First-principles data

compound, space group, theory, result, expt.
Ni1 Te2 Zr1, Cmce, r2SCAN+rVV10, theoretical density 6.78 g/cm^3; energy relative to the most stable decomposition products 15 meV per atom; cohesive energy (E_coh) 4.74 eV/atom; DOS(EF) 0.21 per eV per atom, -
Li1 O8 V3, P21/m, r²SCAN, theoretical density 3.55 g/cm^3; energy relative to the most stable decomposition products -3 meV per atom; cohesive energy (E_coh) 5.70 eV/atom, -
Co1 O8 P2 Sr1 Zn1, P-1, r2SCAN+U, theoretical density 4.32 g/cm^3; energy relative to the most stable decomposition products 10 meV per atom, -
N1 Zr4, Cmce, r²SCAN, theoretical density 6.44 g/cm^3; energy relative to the most stable decomposition products -2 meV per atom; cohesive energy (E_coh) 6.33 eV/atom; DOS(EF) 0.56 per eV per atom, -
Al2 C3 Hf5, R-3m, r²SCAN, theoretical density 10.35 g/cm^3; energy relative to the most stable decomposition products 10 meV per atom; cohesive energy (E_coh) 7.03 eV/atom; DOS(EF) 0.24 per eV per atom, -
Br7 Cs3 Sr2, I4/mmm, r²SCAN, theoretical density 3.55 g/cm^3; energy relative to the most stable decomposition products 19 meV per atom; cohesive energy (E_coh) 3.48 eV/atom, -
Mo1 O12 Y6, R-3, r²SCAN, theoretical density 5.33 g/cm^3; energy relative to the most stable decomposition products -1 meV per atom; cohesive energy (E_coh) 6.95 eV/atom, -
Sr11CaV24O72, Pm, r²SCAN, theoretical density 4.19 g/cm^3; energy relative to the most stable decomposition products 2 meV per atom; cohesive energy (E_coh) 5.95 eV/atom, -
Ca1 Dy2 Te4, P2/m, r²SCAN, theoretical density 5.98 g/cm^3; energy relative to the most stable decomposition products 12 meV per atom, Ca1 Dy2 Te4 (rhombohedral): density = 6.08 g/cm³
Cs2In7Sb, P4mm, r2SCAN+rVV10, theoretical density 6.12 g/cm^3; energy relative to the most stable decomposition products 13 meV per atom; cohesive energy (E_coh) 2.57 eV/atom; DOS(EF) 0.27 per eV per atom, -
Rb2Pb2Se3, C2/c, r2SCAN+rVV10, theoretical density 5.71 g/cm^3; energy relative to the most stable decomposition products -9 meV per atom; cohesive energy (E_coh) 3.23 eV/atom, -
Cu2 Mg1 S2 Se2 Si1, C2, r²SCAN, theoretical density 4.13 g/cm^3; energy relative to the most stable decomposition products 22 meV per atom; cohesive energy (E_coh) 3.88 eV/atom, -
Ho5 Os2 Te2, Cmce, r²SCAN, theoretical density 10.47 g/cm^3; energy relative to the most stable decomposition products 5 meV per atom; DOS(EF) 0.38 per eV per atom, -
B1 Ba1 Pd4, Pnma, MS2, theoretical density 9.32 g/cm^3; DOS(EF) 0.24 per eV per atom, -
Cu1 Si1 Y1, P63/mmc, r²SCAN, theoretical density 5.37 g/cm^3; energy relative to the most stable decomposition products -66 meV per atom; cohesive energy (E_coh) 4.96 eV/atom; DOS(EF) 0.41 per eV per atom, -
Ru1 Si1 Tm1, Pnma, r²SCAN, theoretical density 9.57 g/cm^3; energy relative to the most stable decomposition products -30 meV per atom; DOS(EF) 0.73 per eV per atom, -
La7 Pd3, P63mc, r²SCAN, theoretical density 6.96 g/cm^3; energy relative to the most stable decomposition products -16 meV per atom; cohesive energy (E_coh) 4.52 eV/atom; DOS(EF) 1.04 per eV per atom, -
Ba1 Hg2 Na2 O4, P4/nbm, r²SCAN, theoretical density 6.18 g/cm^3; energy relative to the most stable decomposition products 198 meV per atom; cohesive energy (E_coh) 3.09 eV/atom, -
Ce1 In4 Rh1 Sb1, P4/mmm, r2SCAN+rVV10, theoretical density 8.27 g/cm^3; energy relative to the most stable decomposition products 25 meV per atom; cohesive energy (E_coh) 3.96 eV/atom; DOS(EF) 0.52 per eV per atom, -
Tm2AlTe, Cmcm, r2SCAN+rVV10, theoretical density 7.96 g/cm^3; energy relative to the most stable decomposition products -24 meV per atom; DOS(EF) 0.58 per eV per atom, -
Cr2AlC MAX phase, P63/mmc, LDA, theoretical density 5.65 g/cm^3; energy relative to the most stable decomposition products -46 meV per atom; DOS(EF) 0.70 per eV per atom, density = 5.24 g/cm³ (theoretical (X-ray) density)
Ru5 V4 Zn1, P4/mmm, r²SCAN, theoretical density 9.61 g/cm^3; energy relative to the most stable decomposition products 19 meV per atom; cohesive energy (E_coh) 5.51 eV/atom; DOS(EF) 0.73 per eV per atom, -
GdBiSe3, Pnma, r2SCAN+rVV10, theoretical density 7.54 g/cm^3; energy relative to the most stable decomposition products 50 meV per atom; cohesive energy (E_coh) 4.23 eV/atom, -
Ga1 In1 Mg1 S4, I-4, r2SCAN+rVV10, theoretical density 3.46 g/cm^3; energy relative to the most stable decomposition products 39 meV per atom; cohesive energy (E_coh) 3.86 eV/atom, -